First-principles data

Al$_{2}$Cu$_{5}$Ga (I4/mmm, #139) / DFT-r2SCAN / bulk resistivity times mean free path along the axis where the product is largest: 11.5 ×10⁻¹⁶ Ω m²
Y2RhSi3 (P6/mmm) / DFT-r2SCAN / bulk resistivity times mean free path along the axis where the product is largest: 25.3 ×10⁻¹⁶ Ω m²
Co$_{7}$Fe$_{2}$Y$_{3}$ (R$\bar{3}$m, #166) / DFT-r2SCAN / bulk resistivity times mean free path along the axis where the product is largest: 19.2 ×10⁻¹⁶ Ω m² / current spin polarization: 45 %
Ag$_{2}$LaPd (Cmcm, #63) / DFT-r2SCAN / bulk resistivity times mean free path along the axis where the product is largest: 42.7 ×10⁻¹⁶ Ω m²
Ga4Al3 (P63/m) / DFT-r2SCAN / bulk resistivity times mean free path along the axis where the product is largest: 18.4 ×10⁻¹⁶ Ω m²
Ni$_{2}$Pd$_{4}$Zn (C2/m, #12) / DFT-r2SCAN / bulk resistivity times mean free path along the axis where the product is largest: 13.4 ×10⁻¹⁶ Ω m² / current spin polarization: 49 %
ordered SrPd$_{2}$Ge$_{0.5}$Si$_{1.5}$ (P$\bar{4}$m2, #115) / DFT-r2SCAN / bulk resistivity times mean free path along the axis where the product is largest: 36.5 ×10⁻¹⁶ Ω m²
GaMgSc$_{3}$ (Cmcm, #63) / DFT-r2SCAN / bulk resistivity times mean free path along the axis where the product is largest: 33.4 ×10⁻¹⁶ Ω m² / current spin polarization: -10 %
Ba$_{4}$In$_{2}$N (I4$_{1}$/amd, #141) / DFT-r2SCAN / bulk resistivity times mean free path along the axis where the product is largest: 223 ×10⁻¹⁶ Ω m² / current spin polarization: -51 %
Hf$_{2}$NbOTi (P4/mmm, #123) / DFT-r2SCAN / bulk resistivity times mean free path along the axis where the product is largest: 12.2 ×10⁻¹⁶ Ω m² / current spin polarization: 3 %
Ag8Zn4Bi (I4/mmm) / DFT-r2SCAN / bulk resistivity times mean free path along the axis where the product is largest: 16.6 ×10⁻¹⁶ Ω m²
AuGe$_{4}$Pd$_{3}$Y$_{2}$ (P$\bar{4}$m2, #115) / DFT-r2SCAN / bulk resistivity times mean free path along the axis where the product is largest: 16.4 ×10⁻¹⁶ Ω m²